Simulation summary

r2SCAN run on a-GaZnO (Ga:Zn = 1:1), O atom (bonded to 2 Ga and 2 Zn at 1.86 to 2.22 Å), defect-free quenched configuration #7 (remark: such values missed their lab check; a learned potential made the glass) finished: electric quadrupole coupling constant C_Q of the O-17 nucleus = -2.97 MHz, EFG asymmetry parameter η = 0.75
r2SCAN+rVV10 run on Ru(0001) surface with a monolayer of hydrogen adsorbed at fcc hollow sites, C atom (in a molecule with no bond to the surface; bonded to H and 2 C; one of 5 alike) of intact adsorbed benzaldehyde, areal coverage of 0.99 per square nanometer finished: d(C–H) = 1.08 angstrom, shortest C–C bond = 1.38 angstrom, largest bonded C–C distance = 1.40 angstrom, height along the surface normal, measured from the adsorbate-free slab's topmost heavy atom = 3.7 angstrom
rev-vdW-DF2 run on HfI4 on Hf/N-terminated HfN(100) finished: minimum adsorbate–surface Hf–N distance = 2.17 angstrom, nearest-neighbour distance from adsorbate Hf to surface Hf = 3.19 angstrom, minimum adsorbate–surface I–Hf distance = 2.96 angstrom, r(Hf–I) within the adsorbate = 2.88 angstrom
HISS run on interstitial H near the interface of SiO2 on Si(110), 0.3 Å into the Si from interface 1, bonded to 1 Si at charge +1, bonded to 1 Si at charge -1, Fermi level at the VBM of Si, against H2 molecules (remark: one site in one model; not checked against measurements) finished: E^f (q = +1) = -0.01 eV, E^f (q = -1) = 2.39 eV
HSE06-D3(BJ)//r2SCAN+rVV10 run on clean (110) face of GaSb, neutral S atom on Sb's site, 1.58 nm² supercell (remark: r2SCAN+rVV10 missed its lab check; its electronic state is in doubt; may include the trapping of the dopant's carrier) finished: subsurface segregation energy from layer 6 to layer 3, negative if favored = -0.06 eV
HISS run on InGaZnO4 (space group P2/m, #10), Zn-vacancy pair (Zn_Ga–v_Ga), cation-ordered structure, total magnetic moment 0 μB for q = -2 and 1 μB for q = -3, metastable configuration at q = -2 (remark: one charge is never the lowest (negative U); may be a broken-symmetry spin state; the pair isn't bound at some charges) finished: ΔQ (-2/-3) = 4.37 amu^½ Å, maximum atomic displacement between charge states -2 and -3 = 0.30 angstrom
PBEsol on r2SCAN geometries run on amorphous HfO2 between TaN(001) electrodes with 4.8 more O per nm², N on O's site (2.1 Å into the amorphous HfO2 from the electrode's outer plane; nearest its centre are N at 0.0 Å, Ta at 1.8 Å and Hf at 2.1 Å) in a stack (remark: atoms' shifts narrowly missed their lab check; one small model of the interface; the stack has a lower, rebuilt form; includes a wider rearrangement of the stack) finished: initial-state shift in the 4f binding energy of one tantalum atom caused by the defect centered 1.8 Å away = -0.14 eV, initial-state shift in the 4f binding energy of one hafnium atom caused by the defect centered 2.1 Å away = -0.28 eV, initial-state shift in the 4f binding energy of one hafnium atom caused by the defect centered 2.2 Å away = -0.18 eV, defect-induced initial-state O 1s binding-energy shift for one atom 2.7 Å from the defect center (lower-valued of 2 site types at that distance) = -0.27 eV, defect-induced O 1s XPS binding energy shift in the initial-state approximation for the one atom of the higher-valued of 2 types located 2.7 Å from the center of the defect = 0.06 eV, initial-state shift in the 1s binding energy of one nitrogen atom caused by the defect centered 2.9 Å away = 0.09 eV
r2SCAN on HSE06 geometries run on zircon-type HfSiO4, vanadium substitutional on Hf, charge -1, spin 1, about Cs symmetry, nucleus: O with 1 Si at 1.62 Å, 1 V at 2.16 Å and 1 Hf at 2.21 Å, 2.16 Å from the atom with the most spin finished: ¹⁷O quadrupolar coupling constant CQ = 2.99 MHz, local spin population from Voronoi analysis = 0.020 electrons
PBEsol on rescaled r2SCAN geometries run on excess oxygen atom in a-Ti42Si8N50, in one cell, at the most stable site, with nearby atoms Si 1.67, Ti 2.08, Ti 2.23 Å away, without zero-point energy (remark: not checked against measurements; the glass itself settled at a site, which makes this unsure; a most stable site has a host atom moved to another place, and a lower one may have been missed; a learned potential made the glass) finished: energy of solution per solute atom at the most favorable site with respect to gas-phase triplet O2 = -4.84 eV
r2SCAN+rVV10 run on OH-terminated α-cristobalite SiO2(101) bearing 4.9 single Si–OH groups per square nanometer, C atom (in C6H18N3V; bonded to 3 H and N; one of 6 alike) of the adsorbed product of the step O-H* + V(NMe2)4 → O-V(NMe2)3* + HNMe2, areal coverage of 0.61 per square nanometer (remark: the product may have lower forms) finished: distance from C to its nearest bonded H neighbour = 1.09 angstrom, maximum C–H bond length = 1.10 angstrom, d(C–N) = 1.45 angstrom, height along the surface normal, measured from the adsorbate-free slab's topmost heavy atom = 1.9 angstrom
r2SCAN-D4/SMD//B3LYP-D4 run on Mo–O bond cleavage in MoO2(OH)-OMoO2OH (a cluster model of MoO3) by HF2⁻ in aqueous solution, 2 additional explicit water molecules, 1 M etchant, pathway in which the metal first binds the incoming group (remark: this method missed its lab check; includes the metal's uptake of water; the metal may hold too few waters; forms with a further bridge, which can be much lower, were left out) finished: ΔG(separated reactants → Int3, 25 °C) with the bond unbroken and a new metal-bound group other than H₂O = -43.2 kJ/mol, ΔG‡ of TS4 (Mo–O bond scission) measured from the separated reactants at 25 °C = -20.7 kJ/mol, Gibbs free energy of the product complex relative to the separated reactants at 25 °C = -45.3 kJ/mol
r2SCAN+rVV10 run on a free-standing (001) film of 6 cation layers cut from polar orthorhombic (Pca21) ZrO2, polar axis c, 1×2 cell, with 2 × (OH⁻ added on the positive face and H⁺ added on the negative face), doped with 1 Ca for Zr and 1 O vacancy per 53 Å² cell, dopants in the outermost cation layer at the polarization's positive face (remark: not checked against measurements; the doped film is only metastable; sensitive to the arrangement of H) finished: doping-induced shift of the vacuum level at the positive polar face relative to that at the negative polar face = 0.84 eV
rev-vdW-DF2 run on MoOCl3 on O-precovered Mo(110) (10.7 O/nm²), supercell area of 1.12 nm² (remark: the layer rearranges into a higher form than its reference, and a lower one may exist; an adsorbed state may be short-lived; it may split as it lands; a ligand has nearly left the adsorbed molecule; the layer has a lower arrangement that the search missed) finished: net Bader charge of the adsorbate = -1.25 e, adsorption-induced work function change = 0.14 eV, upper end of the adsorbate's harmonic vibrational spectrum = 534 1/cm
r2SCAN run on ordered Ga0.125Al0.875N (space group Cm, #8), Mn substitutional on Ga (Mn_Ga), ordered alloy finished: no. of unpaired electrons for defect charge +2 = 2, no. of unpaired electrons for defect charge +1 = 3, no. of unpaired electrons for defect charge 0 = 4, no. of unpaired electrons for defect charge -1 = 5, m_loc(Mn), q = +2, PAW-sphere projection = 1.97 μB, m_loc(Mn), q = +1, PAW-sphere projection = 2.82 μB
optB88-vdW//rev-vdW-DF2 run on Al(CH3)2I* on Al/Cu-terminated η2-CuAl(001), Miller indices in the b < c < a setting (remark: the same calculation in rev-vdW-DF2 missed its lab check) finished: Ead (negative = bound) = -1.80 eV, formation energy (reference phases: Al(s), CH4(g), HI(g), H2(g)) = -1.73 eV
transition-state theory with Eckart tunneling on ωB97M-V//ωB97X-D3(BJ) run on gas-phase conversion of ReCl5 to Re(NH2NH)Cl4 via protonolysis by N2H4 with release of HCl (remark: this method missed its lab check on rates; overstated, as the saddle lies below the reactants; strong spin-orbit coupling is left out) finished: decadic logarithm of the reaction rate constant in cm³ per molecule per second at 100 °C in the high-pressure limit = -9.4, decadic logarithm of the reaction rate constant in cm³ per molecule per second at 200 °C in the high-pressure limit = -9.8, decadic logarithm of the reaction rate constant in cm³ per molecule per second at 300 °C in the high-pressure limit = -10.4, decadic logarithm of the reaction rate constant in cm³ per molecule per second at 400 °C in the high-pressure limit = -10.9
ωB97M-V/SMD//B3LYP-D4 run on Zr-O bond scission in ZrF3-OSi(OH)3 (Zr silicate cluster model) by aqueous HF in the presence of H3O⁺, extra explicit H2O: 3, etchant: 1 mol/L, preassociated, pathway: metal binds incoming ligand first (remark: this method missed its lab check; the change with temperature is unreliable; the metal has fewer neighbors than in many solids, so may react far more easily than its film; the metal may hold too few waters; ωB97M-V's barriers on metals are below measured ones; forms with a further bridge, which can be much lower, were left out) finished: largest free energy barrier at 80 °C measured from the reactants or any preceding minimum = 27.0 kJ/mol, log₁₀(k_TST/s⁻¹) per bond (80 °C, [preassociated etchant] = 1 M) = 8.9
LDA on r2SCAN+rVV10 geometries run on free-standing HfO2 slab (parent phase: polar orthorhombic Pca21, orientation: (100), cation layers: 6), polar axis along c, 1×2 cell, no passivation, 2 Hf replaced by Sc with 1 vacant O site(s) per 51 Å² cell, dopants in the middle layers (remark: not checked against measurements; the doped film is only metastable; includes a rearrangement of a face) finished: E_sol(Sc), bixbyite Sc2O3 consumed, monoclinic HfO2 released = 0.557 eV per Sc, magnitude of the change in the vacuum-level step ΔE_vac due to doping = 0.23 eV
G0W0@ωB97X-D3(BJ)//ωB97X-D3(BJ) run on gaseous ReO(OMe), name: methoxooxorhenium (remark: not checked against measurements) finished: electron binding energy of occupied level 1, numbered downward from the highest with degenerate levels taken together = 7.7 eV, electron binding energy of occupied level 2, numbered downward from the highest with degenerate levels taken together = 9.0 eV, electron binding energy of occupied level 3, numbered downward from the highest with degenerate levels taken together = 9.7 eV, electron binding energy of occupied level 4, numbered downward from the highest with degenerate levels taken together = 12.1 eV, electron binding energy of occupied level 5, numbered downward from the highest with degenerate levels taken together = 12.3 eV, electron binding energy of occupied level 6, numbered downward from the highest with degenerate levels taken together = 12.9 eV
LAK on r2SCAN geometries run on non-crystalline Ga2O3, O atom (bonded to 3 Ga; 2.70 Å from the defect) at an O vacancy holding one H (charge +1; as H on metal; the missing O was bonded to 3 Ga; nearest metals Ga at 1.8 Å, Ga at 2.2 Å, Ga at 2.3 Å, Ga at 3.1 Å and Ga at 3.6 Å) (remark: such values missed their lab check; a learned potential made the glass) finished: electric quadrupole coupling constant C_Q of the O-17 nucleus = 4.33 MHz
r2SCAN on HSE06 geometries run on monoclinic HfO2, Lu-Cu pair (Lu_Hf–Cu_i), charge +1, spin 1/2, about C1 symmetry, nucleus: Hf with 7 O at 2.05 to 2.20 Å and 1 Cu at 2.55 Å, 2.55 Å from the atom with the most spin (remark: hardly checked against measurements for such a metal; the isotropic part lacks core polarization) finished: ¹⁷⁷Hf Fermi contact hyperfine interaction = -5.96 MHz, axial part (A∥ − A_iso)/2 of the ¹⁷⁷Hf hyperfine tensor = -0.31 MHz
HSE06 run on Na_i point defect near the interface of a-Al2O3 on a-InGaZnO4, 1.6 Å into the amorphous InGaZnO4 from interface 1, bonded to 4 O at charge +1, Fermi level at the VBM of amorphous InGaZnO4, against bcc Na (remark: one site in one model; a hybrid's energy for a metal is a doubtful reference; not checked against measurements) finished: E^f (q = +1) = -4.05 eV
RPBE on r2SCAN geometries run on NbN (space group P-6m2, #187), Ag diffusion via vacancies, on the N sublattice, in a pair with one N vacancy (remark: not checked against measurements; the host rearranges differently round the pair and the lone vacancy) finished: Eb(solute–vacancy), with Eb > 0 for attraction = 0.79 eV
transition-state theory with Eckart tunneling on r2SCAN-D4//ωB97X-D3(BJ) run on the gas-phase reaction MoCp2 + B(OH)(OSiH3)2 → MoH(OB(OSiH3)2)Cp2, second reactant: a molecular model of boron's hydroxyl; surface modeled: silica (remark: not checked against measurements; needs a change of spin, so may be far slower; another path, which needs no crossing of spins, may set the rate) finished: log10(k∞/cm³ molecule⁻¹ s⁻¹) at 100 °C on the singlet surface = -19.4, log10(k∞/cm³ molecule⁻¹ s⁻¹) at 200 °C on the singlet surface = -18.8, log10(k∞/cm³ molecule⁻¹ s⁻¹) at 300 °C on the singlet surface = -18.4, log10(k∞/cm³ molecule⁻¹ s⁻¹) at 400 °C on the singlet surface = -18.0
r2SCAN run on amorphous In-Ga-Zn oxide (In:Ga:Zn = 2:3:1), In atom (bonded to 5 O and 1 H; to 6 O without the defect; 2.27 Å from the defect) at an O vacancy holding one H (charge -1; as H on metal; the missing O was bonded to 2 In and 2 Ga; nearest metals Ga at 1.8 Å, In at 2.4 Å, Ga at 2.5 Å, In at 3.1 Å and In at 3.3 Å) (remark: such values missed their lab check, which had only other elements; a learned potential made the glass; it may ionize in a larger cell; metals trap two of the electrons, and in HSE06 such forms are almost never as stable as charge +1) finished: indium-115 quadrupolar coupling C_Q = 123 MHz, EFG asymmetry parameter η = 0.59
HSE06 on r2SCAN geometries run on amorphous multicomponent oxide with In, Ga and Zn cations in a mole ratio of 1:2:1, O atom (bonded to 2 In and 1 Zn; 3.58 Å from the defect) at an O vacancy (charge +2; the missing O was bonded to 1 In, 1 Ga and 1 Zn; nearest metals Ga at 1.9 Å, Zn at 2.1 Å, In at 3.0 Å, In at 3.1 Å and In at 3.4 Å) (remark: such values missed their lab check; a learned potential made the glass; the structure isn't a minimum in HSE06; includes a lasting rearrangement of the glass) finished: electric quadrupole coupling constant C_Q of the O-17 nucleus = 5.93 MHz
transition-state theory with Eckart tunneling on ωB97M-V//ωB97X-D3(BJ) run on gas-phase reaction between SiH2I2 and CF3 yielding SiHI2 and CHF3 by abstraction finished: decadic logarithm of the reaction rate constant in cm³ per molecule per second at 100 °C in the high-pressure limit = -15.1, decadic logarithm of the reaction rate constant in cm³ per molecule per second at 200 °C in the high-pressure limit = -14.8, decadic logarithm of the reaction rate constant in cm³ per molecule per second at 300 °C in the high-pressure limit = -14.5, decadic logarithm of the reaction rate constant in cm³ per molecule per second at 400 °C in the high-pressure limit = -14.3
PBEsol run on an SnS-type monolayer of Pb2SSe (Pb and S above, Pb and Se below), in a form with no polar shift, on the polar form's lattice (remark: not checked against measurements; it has no polar well) finished: energy relative to the polar phase = 0.00 meV per 4-atom cell
PBEsol ΔSCF on r2SCAN geometries run on monoclinic HfO2(010) sandwiched between TiN(001) electrodes, O atom (bonded to 1 Al at 1.84 Å and 2 Hf at 2.07 to 2.19 Å; bonded to the added Al; 2.2 Å into the monoclinic HfO2(010) from the electrode's outer plane) at Al on Ti's site (0.4 Å outside the electrode's outer plane) in a stack (remark: atoms' shifts narrowly missed their lab check; one small model of the interface; the stack has a lower, rebuilt form) finished: O 1s chemical shift relative to the same atom in the absence of the defect = 0.36 eV, ΔEB^initial(O 1s) vs. the same atom without the defect = -0.05 eV, final-state term of ΔEB(O 1s) relative to the same atom in the defect-free model = 0.41 eV
LDA run on perovskite BaTiO3 with 1 K on the Ba site and 1 Nb on the Ti site in 8 formula units, one SQS cell, no residual stress, Cm, pseudocubic axes a ≤ b ≤ c, single domain, 0 K, strain held fixed (remark: the same calculation in r2SCAN+rVV10 missed its lab check; the cell is polar, so this may be a frozen ferroelectric's response) finished: lowest principal static dielectric constant = 53.9, principal static dielectric constant ε2 (ε1 ≤ ε2 ≤ ε3) = 88.0, highest principal value of the static permittivity tensor = 90.5
HSE06 on r2SCAN geometries run on a-InZnO (In:Zn = 1:5), O atom (bonded to 1 In and 3 Zn at 1.92 to 2.17 Å), defect-free quenched configuration #3 (remark: such values missed their lab check; a learned potential made the glass) finished: electric quadrupole coupling constant C_Q of the O-17 nucleus = 2.61 MHz
HSE06 on r2SCAN geometries run on amorphous multicomponent oxide with In, Ga and Zn cations in a mole ratio of 2:1:3, O atom (bonded to 2 In and 1 Ga; 3.80 Å from the defect) at interstitial H (charge -1; as a hydroxyl; nearest metals Zn at 2.4 Å, Ga at 2.5 Å, Ga at 2.5 Å, Ga at 2.6 Å and Zn at 3.3 Å) (remark: such values missed their lab check; a learned potential made the glass; metals trap two of the electrons, and in HSE06 such forms are almost never as stable as charge +1; includes a lasting rearrangement of the glass) finished: electric quadrupole coupling constant C_Q of the O-17 nucleus = 5.29 MHz